Simulation summary

| Formula | Space group | System | Theory | Remark | Result | expt. |
|---|---|---|---|---|---|---|
| monoclinic VMn2BiO7 | Cm, no. 8 | +1% biaxial strain in the (001) plane | PBE | - | maximum spin magnetic moment on a single atom 3.608 μ_B; elastic strain energy 1.610 meV per atom; average in-plane stress (σ_xx + σ_yy)/2 (tensile > 0) 2.292 GPa | - |
| Ti2CoCu | P4/mmm | +1% biaxial strain in the (100) plane, other dimensions held | LDA | doubtful | maximum spin magnetic moment on a single atom 0.000 μ_B | - |
| orthorhombic VAsP | Pnma, no. 62 | - | PBE | - | maximum spin magnetic moment on a single atom 0.000 μ_B | - |
| tetragonal Cd2MnS3 | I-4m2, no. 119 | on the lattice of MnHg2S3 | r2SCAN+rVV10 | - | maximum spin magnetic moment on a single atom 4.080 μ_B | - |
| SrMnO3 | Pm-3m | - | BLYP | not the ground state | maximum spin magnetic moment on a single atom 2.462 μ_B | ordered moment = 2.6 μB (cubic perovskite, for Mn) |
| orthorhombic Mn3O4F2 | Pnnm, no. 58 | - | r²SCAN | - | maximum spin magnetic moment on a single atom 3.830 μ_B | - |
| tetragonal Zn4VBe8 | I4/mmm, no. 139 | - | PBE | - | maximum spin magnetic moment on a single atom 0.000 μ_B | - |
| Fe3Ni2 | C2/m | +1.2% biaxial strain in the (100) plane | PBEsol | - | maximum spin magnetic moment on a single atom 2.518 μ_B; average in-plane stress (σ_xx + σ_yy)/2 (tensile > 0) 1.410 GPa | unstrained Fe0.6Ni0.4 (alloy, Fm-3m): ordered moment = 2.44 μB (polycrystal, for Fe, 298 K, disordered, neutron scattering) |